Calculated properties

At the r2SCAN+rVV10 level, GaN (wurtzite), Ca content 8.33% and Ta content 4.17% of cation sites (fully relaxed, single Ga42Ca4Ta2N48 SQS, single domain) shows a clamped-ion piezoelectric constant e33 of -0.86 C/m², an e33 (internal-strain contribution) of 1.86 C/m² and a clamped-ion elastic stiffness C33 of 414 GPa.